## Pb2CdSeSTe (space group Cm, monoclinic)
GAM results
remark: doubtful: it relaxed to a cell whose proportions differ from the given one's by over 8%
mean electron effective mass: 0.31 electron masses

## Sr2CdPSb (space group Cmc21, orthorhombic)
PBEsol results
mean electron effective mass: 0.13 electron masses

## K2Cd2SSe2 (space group C2/m, monoclinic)
mBEEF results
mean electron effective mass: 0.27 electron masses

## Mg2Hg4Se5S (space group Cm, monoclinic)
rSCAN results
mean electron effective mass: 0.07 electron masses

## Na4H4TeS3 (space group Cm)
BLYP+D3 results
mean electron effective mass: 0.22 electron masses

## NaLaScNbO6 (space group R3, rhombohedral)
PBEsol results
mean electron effective mass: 2.17 electron masses

## Cs2Hg3Pb2S8 (space group P-1, triclinic)
r2SCAN results
mean electron effective mass: 0.55 electron masses

## CsNa2InCl6 (space group R3, rhombohedral)
optB88-vdW results
mean electron effective mass: 0.71 electron masses